Calculated properties

Calculations on SrZnCl$_4$ in #88 with r2SCAN+rVV10 yield a Zn–Cl nearest-neighbor distance of 2.28 Å and a Sr–Cl nearest-neighbor distance of 2.96 Å.
Calculations on AgZn$_2$InTe$_4$ in #121 (temperature: 300 K) with r2SCAN+rVV10 yield a lattice thermal conductivity κ$_L$ in the a direction of 3.7 W/(m·K), a b-direction phonon thermal conductivity k$_{ph}$ of 3.7 W/(m·K) and a phonon thermal conductivity parallel to c of 3.3 W/(m·K).
Calculations on Y$_3$Mg$_3$IrCuAl in #174 with PBEsol with spin–orbit coupling yield an electron-phonon interaction constant λ$_{el}$-ph of 0.43, a partial λ of the lowest three phonon branches relative to λ$_{tot}$ of 30 %, a superconducting transition temperature of 0.36 K, an anisotropic superconducting transition temperature of 0.43 K, a McMillan T$_c$ of 0.44 K and a T$_c$^AD of 0.45 K.
With r2SCAN+rVV10, we obtain for Sr2SnSe3 in Immm an E above hull of 38 meV atom⁻¹, a cohesive energy per atom of 4.29 eV per atom, a density of 4.99 g cm⁻³ and a formation energy per atom including spin-orbit coupling of -1.708 eV per atom.
Calculations on electrons in K3Ta3O6(BO3)2 in P-62m with HSE06 with spin–orbit coupling yield a Seebeck coefficient α for a doping density of 1e+18/cm³ at 900 K of -618 uV/K, a Seebeck coefficient α for a doping density of 1e+19/cm³ at 900 K of -422 uV/K, a Seebeck coefficient α for a doping density of 1e+20/cm³ at 900 K of -237 uV/K and a Seebeck coefficient α for a doping density of 1e+21/cm³ at 900 K of -101 uV/K.
With r2SCAN, we obtain for Ca$_3$Si$_2$P$_4$ in #14 an ε$_s$ of 14.5.
Calculations on ordered Mg$_{0.5}$Hg$_{0.5}$S in #26 (temperature: 300 K) with r2SCAN yield a 100 × F$_{cubic}$/F$_{harmonic}$ at classical thermal displacements of 26, a four-phonon percentage of the total scattering rate of heat-carrying phonons of 28 and a percentage contribution of tunneling to thermal conductivity of 7.
Calculations on Ba$_2$CaSnSe$_4$ in #10 with r2SCAN with spin–orbit coupling yield a thermoelectric power of the undoped crystal at 900 K of -496 uV/K.
Calculations on kesterite-type ZnAg2GeS4 with r2SCAN (remark: signs depend on the cell's orientation) yield a linear electrooptic coefficient r41 (electronic only) of -1.98 pm/V, a linear electrooptic coefficient r63 (electronic only) of -1.89 pm/V, a linear electrooptic coefficient r51 (electronic only) of -0.07 pm/V and a linear electrooptic coefficient r13 (electronic only) of -0.07 pm/V.
Calculations on SrCaZnP$_2$ in #36 with r2SCAN yield a peak center of the strongest Raman line of 124 cm^-1, a percent of the area under the Raman spectrum due to the strongest band of 22, an absolute Raman efficiency of the dominant peak of 470 ×10⁻⁹ per cm per sr, a Raman efficiency (total) of 2200 ×10⁻⁹ per cm per sr and a mean ε$_∞$ of 8.28.
Calculations on ZrBr in R-3m with HSE06 with spin–orbit coupling yield an undoped Seebeck coefficient α at 300 K (scattering rate ∝ DOS) of 284 uV/K, an undoped Seebeck coefficient α at 600 K (scattering rate ∝ DOS) of 182 uV/K and an undoped Seebeck coefficient α at 900 K (scattering rate ∝ DOS) of 144 uV/K.
Calculations on Bi2FeIrO8 in Cmmm with r2SCAN+U (remark: has imaginary modes; may be too low, without LO-TO splitting) yield a highest phonon frequency ω$_{max}$ of 642 cm^-1.